Computed values

Within DFT (r2SCAN), monoclinic WAl4 in Cm, no. 8 is found to have a current spin polarisation (positive for majority spin) of 0.0 %.